{"formula": "ZrBi", "sg": "P4/nmm", "case": "(001) surface, 12.6 Å film", "xc": "r²SCAN", "average DOS within approximately ±0.2 eV of the Fermi level [states/eV per atom]": 0.574}
{"formula": "Ba2GeO2S2 (010)", "sg": "P21/m", "case": "slab thickness = 15.3 Å", "xc": "r²SCAN", "valence band maximum below the vacuum level [eV]": 5.85}
{"formula": "Zn2AlNO2", "sg": "Cmc21", "case": "Pb substituting for Al, 1 in 6", "xc": "r2SCAN+rVV10", "remark": "doubtful: it includes the strain energy of another functional's geometry", "substitution energy E_sub [eV]": 6.58}
{"formula": "Sn3As2S6", "sg": "P-3", "case": "(10-11) surface, 8.8 Å film", "xc": "r²SCAN", "surface energy σ [J/m2]": 0.06}